Computed values

Calculations on Ti migration by the interstitial mechanism in HfN (Fm-3m) with r²SCAN (remark: not checked against measurements) yield an E_m (3D) of 0.82 eV and a highest saddle-point energy along the Ti diffusion path relative to bulk Ti of 10.06 eV.
With PBEsol on r²SCAN geometries, we obtain for vacancy-mediated migration of Ag in Ti₂AlC (titanium aluminum carbide) (P6₃/mmc) (substitutional on the Al site, paired with V_Al) (remark: not checked against measurements; activation energies built on it missed their lab check) a barrier to migration parallel to the (001) plane of 0.89 eV and a highest saddle-point energy for solute jumps, relative to the most stable solute–vacancy pair of 0.36 eV.
Calculations on diffusion of the interstitial O along the Σ5 (310)[001] symmetric tilt grain boundary in CsCl-type IrAl with RPBE (remark: not checked against measurements) yield a barrier height for diffusive migration along [001] of 0.80 eV, a barrier height for diffusive migration along [13̄0] of 3.32 eV, a minimum migration barrier over directions, relative to the bulk value of 0.56 eV and a migration barrier in the easiest direction minus the bulk's, plus the segregation energy of -2.29 eV.
With optB86b-vdW on r²SCAN geometries, we obtain for vacancy-mediated migration of W in Nb₄N₃ (niobium nitride) (I4/mmm) (substitutional on the Nb site, paired with V_Nb) (remark: not checked against measurements; activation energies built on it missed their lab check) a barrier to migration parallel to the (001) plane of 3.64 eV, an E_m (3D), upper bound of 4.63 eV and a highest saddle-point energy for solute jumps, relative to the most stable solute–vacancy pair of 3.64 eV.